First-principles data

harmonic transition-state theory on RPBE//rev-vdW-DF2 run on step Ru(acac)3* → Ru(CH3C(O)CHC(CH2)O)(acac)2* + H* on the (10-15) face of ruthenium precovered by 1.2 acetylacetonate adsorbates per nm², 1.69 nm² cell, acac: acetylacetonate (remark: may be too fast, as any rise to the separated fragments isn't counted) finished: log10 of the reaction probability per collision from the gas (300 °C, if the layer doesn't block it) = -24.5